Computed values

- bare Rh(111) following hydrogen adsorption, 4.0 × 10¹⁴ cm⁻² H added, in-plane supercell area: 0.75 nm2: rev-vdW-DF2//r2SCAN+rVV10 (remark: r2SCAN+rVV10 missed its lab check on level shifts; r2SCAN+rVV10's magnetism here may be an artefact) E_vac − EF 5.48 eV, change in surface work function compared with the surface before modification 0.03 eV
- bare platinum(111), 1.07 nm² periodic slab model: r2SCAN+rVV10 (remark: its electronic state is in doubt) work function φ 5.82 eV
- bare Cu(110) following hydrogen adsorption, 5.6 × 10¹⁴ cm⁻² H added, in-plane supercell area: 0.72 nm2: RPBE//r2SCAN+rVV10 (remark: r2SCAN+rVV10 missed its lab check on level shifts) E_vac − EF 4.45 eV, change in surface work function compared with the surface before modification 0.15 eV
- Br/Mo(321) adlayer system with atomic Br, periodic surface cell of 1.11 square nanometres: rev-vdW-DF2 work function Φ at 5.4 nm⁻² 4.61 eV, average Bader charge per adsorbate at a coverage of 5.4 nm⁻² -0.50 e, work function Φ at 6.3 nm⁻² 4.72 eV, average Bader charge per adsorbate at a coverage of 6.3 nm⁻² -0.49 e, work function Φ at 7.2 nm⁻² 4.80 eV, average Bader charge per adsorbate at a coverage of 7.2 nm⁻² -0.48 e
- pseudomorphic Cu film on Co(0001), 3 ML: r2SCAN+rVV10 work function, φ 5.02 eV, shortest adlayer–Co(substrate) interatomic distance, first adlayer 2.54 Å, atoms-in-molecules (AIM) charge per atom of the first layer -0.03 e, absolute value of the Hirshfeld-projected spin moment per atom, top layer 0.01 μB, d-band center (εd) of the topmost layer relative to EF -2.70 eV
- W in Im-3m, freestanding nanowire (growth direction [110], diameter 0.43 nm), 4 atoms per unit cell: RPBE on rescaled r2SCAN geometries (remark: this method missed its lab check on elements' work functions) electron work function 3.61 eV
- WSi2 in I4/mmm, freestanding nanowire (growth direction [110], diameter 1.26 nm), 42 atoms/cell, cell formula W14Si28: PBEsol on rescaled r2SCAN geometries (remark: this method missed its lab check on elements' work functions) electron work function 4.45 eV
- Ru in P63/mmc, free-standing 2.99 nm thick (0001) film, 14 atomic layers: r²SCAN (remark: this method missed its lab check on elements' work functions) electron work function 4.98 eV
- bare Ir(100) following hydrogen adsorption, 0.9 × 10¹⁴ cm⁻² H added, in-plane supercell area: 1.18 nm2: r2SCAN+rVV10 (remark: this method missed its lab check on level shifts) E_vac − EF 5.73 eV, change in surface work function compared with the surface before modification 0.00 eV
- Nb in Im-3m, free-standing 0.94 nm thick (110) film, 4 atomic layers: r²SCAN (remark: this method missed its lab check on elements' work functions) electron work function 4.59 eV
- layer of O adatoms on the Si-terminated (10-12) surface of TaSi2, periodic surface cell of 1.53 square nanometres: rev-vdW-DF2 (remark: the surface itself rearranges; lies above a mixture of thinner and denser layers in rev-vdW-DF2) work function Φ at 11.8 nm⁻² 5.51 eV, average Bader charge per adsorbate at a coverage of 11.8 nm⁻² -1.52 e, work function Φ at 18.3 nm⁻² 5.55 eV, average Bader charge per adsorbate at a coverage of 18.3 nm⁻² -1.53 e
- pseudomorphic Zn film on Mo(110), 1-monolayer film: r2SCAN+rVV10 work function, φ 4.47 eV, shortest adlayer–Mo(substrate) interatomic distance, first adlayer 2.66 Å, atoms-in-molecules (AIM) charge per atom of the first layer -0.09 e, absolute value of the Hirshfeld-projected spin moment per atom, top layer 0.00 μB